Relaxed structures from a DFT study of the reaction MoOCl4* → MoCl4* + O* on Si-terminated tetragonal MoSi2(112) precovered with 5.6 I per nm²

They can include metastable forms and reference structures, such as a clean host or a free molecule. Learned potentials proposed many of the starting structures, and made any amorphous part.

A slab (I7Mo24Si60), relaxed in rev-vdW-DF2 with the first 48 atoms held:
91
Lattice="12.8556 0 0 -3.222 9.6417 0 0 0 25" pbc="T T F"
Si 3.178 3.18 6
Si 9.606 3.18 6
Si -0.039 6.394 6
Si 6.389 6.394 6
Si 3.172 9.608 6
Si 9.6 9.608 6
Si 5.609 2.397 6.673
Si 12.036 2.397 6.673
Si 2.392 5.611 6.673
Si 8.82 5.611 6.673
Si -0.825 8.825 6.673
Si 5.603 8.825 6.673
Mo 1.581 1.583 7.321
Mo 8.009 1.583 7.321
Mo 4.793 4.797 7.321
Mo 11.22 4.797 7.321
Mo 1.576 8.011 7.321
Mo 8.004 8.011 7.321
Si 3.982 0.769 7.968
Si 10.41 0.769 7.968
Si 0.765 3.983 7.968
Si 7.193 3.983 7.968
Si 3.977 7.197 7.968
Si 10.404 7.197 7.968
Si 3.196 3.199 8.641
Si 9.624 3.199 8.641
Si -0.02 6.413 8.641
Si 6.407 6.413 8.641
Si 3.191 9.627 8.641
Si 9.619 9.627 8.641
Mo 5.597 2.385 9.289
Mo 12.024 2.385 9.289
Mo 2.38 5.599 9.289
Mo 8.808 5.599 9.289
Mo -0.836 8.813 9.289
Mo 5.591 8.813 9.289
Si 1.57 1.571 9.937
Si 7.997 1.571 9.937
Si 4.781 4.785 9.937
Si 11.209 4.785 9.937
Si 1.564 7.999 9.937
Si 7.992 7.999 9.937
Si 4 0.787 10.609
Si 10.428 0.787 10.609
Si 0.784 4.001 10.609
Si 7.212 4.001 10.609
Si 3.995 7.215 10.609
Si 10.423 7.215 10.609
Mo 9.62 3.19 11.246
Mo 3.185 3.197 11.261
Mo -0.01 6.411 11.279
Mo 6.415 6.421 11.276
Mo 3.186 9.61 11.274
Mo 9.611 9.613 11.261
Si -0.802 2.404 11.84
Si 5.621 2.41 11.854
Si 2.397 5.618 11.863
Si 8.826 5.62 11.864
Si -0.833 8.813 11.967
Si 5.589 8.809 11.965
Si 1.634 7.994 12.627
Si 8.055 7.995 12.626
Si 1.601 1.602 12.731
Si 8.026 1.605 12.706
Si 4.791 4.793 12.684
Si 11.202 4.797 12.686
Mo 4.013 0.809 13.146
Mo 7.222 4.038 13.125
Mo 10.444 0.815 13.159
Mo 0.795 4.043 13.175
Mo 4 7.142 13.171
Mo 10.422 7.16 13.165
Si 12.742 0.206 13.775
Si 6.304 0.255 13.793
Si 3.2 3.121 13.844
Si 9.567 3.132 13.834
Si -0.035 6.376 13.86
Si 6.404 6.353 13.866
Si 11.949 2.639 14.325
Si 5.598 2.626 14.494
Si 2.627 5.412 14.474
Si 9.042 5.423 14.466
Si 0.175 8.635 14.736
Si 6.56 8.613 14.716
I -2.452 8.521 15.746
I 3.943 8.504 15.736
I 9.401 5.013 16.947
I 5.846 2.509 16.974
I 2.633 5.04 16.965
I 7.156 8.487 17.231
I 0.712 8.488 17.258
